Calculated properties

- TlCu<sub>3</sub>S<sub>2</sub> (space group P6<sub>3</sub>/mmc), element: Tl: r2SCAN, harmonic r2SCAN frequency of the lowest optical mode at Γ (negative values denote imaginary frequencies) 21 cm⁻¹, maximum Γ-point phonon frequency ω<sub>max</sub> (r²SCAN, no non-analytic term correction) 441 cm⁻¹, r2SCAN frequency of the softest cell-doubling mode (imaginary shown as negative) 12 cm⁻¹, frequency of the leading phonon instability in r²SCAN (negative, 0 if no mode is unstable) 0 cm⁻¹, highest r2SCAN phonon frequency 441 cm⁻¹, average phonon frequency (r2SCAN) 159 cm⁻¹
- chalcopyrite CuGaSe<sub>2</sub>: r2SCAN with spin-orbit coupling Δ<sub>SO</sub> (r2SCAN+SOC) 0.141 eV, r²SCAN spin-splitting energy ΔE at the VBM 3 meV, r2SCAN-calculated Rashba SOC parameter α of the VB edge 0.15 eV Å, fraction of the valence-band-edge spin texture along a single axis (r2SCAN) 50 %, r²SCAN-calculated overall uniaxial share of spin polarisation at the valence band edge 50 %
- AcAgO3 (space group Pm-3m): r2SCAN mass per unit volume 9.15 g/cm³, ΔE vs. competing phases 155 meV atom⁻¹, cohesive energy per atom 4.81 eV per atom, density of states at the Fermi level 0.18 per eV per atom
- NaLuF<sub>4</sub> (space group I4<sub>1</sub>/amd): r2SCAN mass per unit volume 6.02 g/cm³, ΔE vs. competing phases 19 meV atom⁻¹, cohesive energy per atom 5.40 eV per atom
- Rb2HfSe3 (space group Cmc21): PBE mass per unit volume 4.54 g/cm³, ΔE vs. competing phases -154 meV atom⁻¹, cohesive energy per atom 3.99 eV per atom
- TaNiB (space group Pnma): r2SCAN calculated E<sub>gap</sub> 0.00 eV
- SrAlPbH (space group R-3m): r2SCANh calculated min. direct gap 1.24 eV, mass per unit volume 5.45 g/cm³, ΔE vs. competing phases 52 meV atom⁻¹
- tetragonal BaO<sub>2</sub> (space group I4/mmm): r2SCAN B 77 GPa, modulus of rigidity (G) 40 GPa, Young's modulus (Y) 102 GPa; vs experiment: bulk modulus = 105 GPa